Calculations on Ta5Ga2Sn (I4/mcm, No. 140) with DFT (r2SCAN) yield a 11 component of the elastic stiffness tensor in Voigt notation of 369 GPa, a 12 component of the elastic stiffness tensor in Voigt notation of 103 GPa, a 13 component of the elastic stiffness tensor in Voigt notation of 130 GPa, a 33 component of the elastic stiffness tensor in Voigt notation of 298 GPa, a 44 component of the elastic stiffness tensor in Voigt notation of 89.9 GPa and a 66 component of the elastic stiffness tensor in Voigt notation of 101 GPa.

With DFT (r2SCAN), we obtain for Ru6Al5P (Immm, No. 71) a 44 component of the elastic stiffness tensor in Voigt notation of 121 GPa, a 55 component of the elastic stiffness tensor in Voigt notation of 126 GPa and a 66 component of the elastic stiffness tensor in Voigt notation of 115 GPa.

Calculations on Sc2SnP (Cmcm, No. 63) with DFT (r2SCAN) yield a 44 component of the elastic stiffness tensor in Voigt notation of 34.8 GPa, a 55 component of the elastic stiffness tensor in Voigt notation of 79.9 GPa and a 66 component of the elastic stiffness tensor in Voigt notation of 44.7 GPa.

Calculations on Ni3Zn2Ge (Cmmm, No. 65) with DFT (r2SCAN) yield a 44 component of the elastic stiffness tensor in Voigt notation of 101 GPa, a 55 component of the elastic stiffness tensor in Voigt notation of 98.6 GPa and a 66 component of the elastic stiffness tensor in Voigt notation of 12.9 GPa.

With DFT (r2SCAN), we obtain for AgCrTiS4 (P2, No. 3) a 11 component of the elastic stiffness tensor in Voigt notation of 135 GPa, a 12 component of the elastic stiffness tensor in Voigt notation of 40.8 GPa, a 13 component of the elastic stiffness tensor in Voigt notation of 33.5 GPa, a 22 component of the elastic stiffness tensor in Voigt notation of 127 GPa, a 23 component of the elastic stiffness tensor in Voigt notation of 36.6 GPa and a 33 component of the elastic stiffness tensor in Voigt notation of 80.8 GPa.

Calculations on Ta3NbS6 (P6322, No. 182) with DFT (r2SCAN) yield a 11 component of the elastic stiffness tensor in Voigt notation of 223 GPa, a 12 component of the elastic stiffness tensor in Voigt notation of 58.8 GPa, a 13 component of the elastic stiffness tensor in Voigt notation of 58.0 GPa, a 33 component of the elastic stiffness tensor in Voigt notation of 188 GPa and a 44 component of the elastic stiffness tensor in Voigt notation of 75.3 GPa.

Calculations on La2Mg4PdAu (Amm2, No. 38) with DFT (r2SCAN) yield a 44 component of the elastic stiffness tensor in Voigt notation of 25.8 GPa, a 55 component of the elastic stiffness tensor in Voigt notation of 29.3 GPa and a 66 component of the elastic stiffness tensor in Voigt notation of 47.0 GPa.

With r²SCAN+rVV10, we obtain for Y8SbAs3Te4 (R-3m) a 11 component of the elastic stiffness tensor in Voigt notation of 130 GPa, a 12 component of the elastic stiffness tensor in Voigt notation of 35.8 GPa, a 13 component of the elastic stiffness tensor in Voigt notation of 50.8 GPa, a 33 component of the elastic stiffness tensor in Voigt notation of 111 GPa, a 44 component of the elastic stiffness tensor in Voigt notation of 60.0 GPa and a 14 component of the elastic stiffness tensor in Voigt notation of -21.8 GPa.

With DFT (r2SCAN), we obtain for PdPt2Ga2 (R-3m) a 11 component of the elastic stiffness tensor in Voigt notation of 300 GPa, a 12 component of the elastic stiffness tensor in Voigt notation of 174 GPa, a 13 component of the elastic stiffness tensor in Voigt notation of 127 GPa, a 33 component of the elastic stiffness tensor in Voigt notation of 211 GPa, a 44 component of the elastic stiffness tensor in Voigt notation of 57.9 GPa and a 14 component of the elastic stiffness tensor in Voigt notation of -34.0 GPa.

Calculations on Ta2Pt3S8 (Pbam) with DFT (r2SCAN) yield a 44 component of the elastic stiffness tensor in Voigt notation of 12.9 GPa, a 55 component of the elastic stiffness tensor in Voigt notation of 19.0 GPa and a 66 component of the elastic stiffness tensor in Voigt notation of 36.5 GPa.

With r²SCAN+U, we obtain for NiMnF6 (R-3, No. 148) a 11 component of the elastic stiffness tensor in Voigt notation of 79.7 GPa, a 12 component of the elastic stiffness tensor in Voigt notation of -8.5 GPa, a 13 component of the elastic stiffness tensor in Voigt notation of 35.9 GPa, a 33 component of the elastic stiffness tensor in Voigt notation of 117 GPa, a 44 component of the elastic stiffness tensor in Voigt notation of 60.7 GPa and a 14 component of the elastic stiffness tensor in Voigt notation of -26.2 GPa.

Calculations on YInWO6 (P42nm, No. 102) with DFT (r2SCAN) yield a 11 component of the elastic stiffness tensor in Voigt notation of 227 GPa, a 12 component of the elastic stiffness tensor in Voigt notation of 163 GPa, a 13 component of the elastic stiffness tensor in Voigt notation of 127 GPa, a 33 component of the elastic stiffness tensor in Voigt notation of 381 GPa, a 44 component of the elastic stiffness tensor in Voigt notation of 62.4 GPa and a 66 component of the elastic stiffness tensor in Voigt notation of 159 GPa.

Calculations on CsNdZnTe3 (Cmcm) with r²SCAN+rVV10 yield a 44 component of the elastic stiffness tensor in Voigt notation of 4.6 GPa, a 55 component of the elastic stiffness tensor in Voigt notation of 16.9 GPa and a 66 component of the elastic stiffness tensor in Voigt notation of 15.7 GPa.

With r²SCAN+rVV10, we obtain for C20H12FeN8Pt (P-1) a 11 component of the elastic stiffness tensor in Voigt notation of 80.6 GPa, a 12 component of the elastic stiffness tensor in Voigt notation of 62.2 GPa, a 13 component of the elastic stiffness tensor in Voigt notation of 2.5 GPa, a 22 component of the elastic stiffness tensor in Voigt notation of 76.2 GPa, a 23 component of the elastic stiffness tensor in Voigt notation of 2.0 GPa and a 33 component of the elastic stiffness tensor in Voigt notation of 40.6 GPa.

Calculations on Zn2Sn (Imm2, No. 44) with DFT (r2SCAN) yield a 44 component of the elastic stiffness tensor in Voigt notation of 22.6 GPa, a 55 component of the elastic stiffness tensor in Voigt notation of 34.7 GPa and a 66 component of the elastic stiffness tensor in Voigt notation of 26.0 GPa.

Calculations on MnSeO4·H2O (C2/c, No. 15) with r²SCAN+U yield a 11 component of the elastic stiffness tensor in Voigt notation of 107 GPa, a 12 component of the elastic stiffness tensor in Voigt notation of 47.9 GPa, a 13 component of the elastic stiffness tensor in Voigt notation of 29.1 GPa, a 22 component of the elastic stiffness tensor in Voigt notation of 61.3 GPa, a 23 component of the elastic stiffness tensor in Voigt notation of 22.5 GPa and a 33 component of the elastic stiffness tensor in Voigt notation of 57.1 GPa.

Calculations on MgTiW(PO4)3 (Cc, No. 9) with r²SCAN+U yield a 11 component of the elastic stiffness tensor in Voigt notation of 174 GPa, a 12 component of the elastic stiffness tensor in Voigt notation of 92.8 GPa, a 13 component of the elastic stiffness tensor in Voigt notation of 97.0 GPa, a 22 component of the elastic stiffness tensor in Voigt notation of 206 GPa, a 23 component of the elastic stiffness tensor in Voigt notation of 122 GPa and a 33 component of the elastic stiffness tensor in Voigt notation of 202 GPa.

With r²SCAN+rVV10, we obtain for C13H8AgF3N4O3S2 (P-1, No. 2) a 24 component of the elastic stiffness tensor in Voigt notation of 2.5 GPa, a 25 component of the elastic stiffness tensor in Voigt notation of -5.8 GPa, a 26 component of the elastic stiffness tensor in Voigt notation of -8.7 GPa, a 34 component of the elastic stiffness tensor in Voigt notation of -6.0 GPa, a 35 component of the elastic stiffness tensor in Voigt notation of -4.5 GPa and a 36 component of the elastic stiffness tensor in Voigt notation of -12.4 GPa.

Calculations on Sr4Se3S (R-3m) with r²SCAN+rVV10 yield a 11 component of the elastic stiffness tensor in Voigt notation of 88.7 GPa, a 12 component of the elastic stiffness tensor in Voigt notation of 24.2 GPa, a 13 component of the elastic stiffness tensor in Voigt notation of 32.6 GPa, a 33 component of the elastic stiffness tensor in Voigt notation of 80.3 GPa, a 44 component of the elastic stiffness tensor in Voigt notation of 40.9 GPa and a 14 component of the elastic stiffness tensor in Voigt notation of -11.8 GPa.

Calculations on strontium zirconate (Imma, No. 74) with DFT (r2SCAN) yield a 44 component of the elastic stiffness tensor in Voigt notation of 81.2 GPa, a 55 component of the elastic stiffness tensor in Voigt notation of 67.0 GPa and a 66 component of the elastic stiffness tensor in Voigt notation of 77.0 GPa.

With DFT (r2SCAN), we obtain for LaYCuSi3 (Fmmm, No. 69) a 11 component of the elastic stiffness tensor in Voigt notation of 222 GPa, a 12 component of the elastic stiffness tensor in Voigt notation of 53.1 GPa, a 13 component of the elastic stiffness tensor in Voigt notation of 59.6 GPa, a 22 component of the elastic stiffness tensor in Voigt notation of 149 GPa, a 23 component of the elastic stiffness tensor in Voigt notation of 49.0 GPa and a 33 component of the elastic stiffness tensor in Voigt notation of 220 GPa.

Calculations on Sr2GaIrO6 (P21/c) with DFT (r2SCAN) yield a 44 component of the elastic stiffness tensor in Voigt notation of 54.5 GPa, a 55 component of the elastic stiffness tensor in Voigt notation of 79.0 GPa, a 66 component of the elastic stiffness tensor in Voigt notation of 20.1 GPa, a 15 component of the elastic stiffness tensor in Voigt notation of -6.3 GPa, a 25 component of the elastic stiffness tensor in Voigt notation of -6.0 GPa and a 35 component of the elastic stiffness tensor in Voigt notation of 8.2 GPa.

With r²SCAN+rVV10, we obtain for PdSiTe4 (C2/m, No. 12) a 11 component of the elastic stiffness tensor in Voigt notation of 50.0 GPa, a 12 component of the elastic stiffness tensor in Voigt notation of 25.5 GPa, a 13 component of the elastic stiffness tensor in Voigt notation of 20.9 GPa, a 22 component of the elastic stiffness tensor in Voigt notation of 105 GPa, a 23 component of the elastic stiffness tensor in Voigt notation of 41.6 GPa and a 33 component of the elastic stiffness tensor in Voigt notation of 118 GPa.

Calculations on Zr2NiGe2 (C2/m, No. 12) with DFT (r2SCAN) yield a 46 component of the elastic stiffness tensor in Voigt notation of 3.4 GPa.